Computed values

## hcp Ru, ε_[0001] = -1.5%, uniaxial
HSE06 results
remark: without LO-TO splitting
highest optical phonon frequency at Γ: 281 cm^-1

## OsLaSi₃ (I4mm)
optPBE-vdW results
remark: without LO-TO splitting
highest optical phonon frequency at Γ: 380 cm^-1

## Zn₄CdS₄Se (R3m)
r2SCAN results
remark: without LO-TO splitting
highest optical phonon frequency at Γ: 336 cm^-1

## CdRb₂Br₄ (I4/mmm), at the lattice parameters of Rb₂CrBr₄
PBEsol results
remark: without LO-TO splitting
highest optical phonon frequency at Γ: 224 cm^-1

## SnFe3Ge2 (P6/mmm), -0.5% uniaxial strain along [11-20]
r2SCAN results
remark: without LO-TO splitting
highest optical phonon frequency at Γ: 304 cm^-1

## Pb₅SSe₂Te₂ (R3̄m)
PBEsol results
remark: without LO-TO splitting
highest optical phonon frequency at Γ: 194 cm^-1

## rhombohedral BiAlO3 (R3c), +4.5% shear strain between [1-100] and [11-20]
PBEsol results
remark: without LO-TO splitting
highest optical phonon frequency at Γ: 720 cm^-1

## Al₃P₂As (C222)
GFN1-xTB (tight binding) results
remark: without LO-TO splitting
highest optical phonon frequency at Γ: 405 cm^-1

## HgBa₂O₃ (R3̄m)
PBEsol results
remark: without LO-TO splitting
highest optical phonon frequency at Γ: 651 cm^-1

## AgPtTi (I4mm)
HSE06 results
remark: without LO-TO splitting
highest optical phonon frequency at Γ: 245 cm^-1

## Al₂BAs₃ (I4̄m2)
r2SCAN results
remark: without LO-TO splitting
highest optical phonon frequency at Γ: 590 cm^-1

## MoKCs₂F₆ (Fm3̄m)
PBEsol results
remark: without LO-TO splitting
highest optical phonon frequency at Γ: 524 cm^-1

## ZnMgGeSe₄ (I4̄), at the lattice parameters of ZnCdGeSe₄
PBEsol results
remark: without LO-TO splitting
highest optical phonon frequency at Γ: 277 cm^-1

## NbTa₃Pt₄ (I4/mmm), at the lattice parameters of Pt₄NbV₃
r2SCAN results
remark: without LO-TO splitting
highest optical phonon frequency at Γ: 281 cm^-1

## GaCo₂Y₃ (P4/mmm), ε_biax = -2.25% in the (001) plane, all other strains zero
r2SCAN results
remark: without LO-TO splitting
highest optical phonon frequency at Γ: 195 cm^-1

## Hg₃CdSTe₃ (Amm2), -0.8% (001) biaxial strain
GAM results
remark: without LO-TO splitting
highest optical phonon frequency at Γ: 179 cm^-1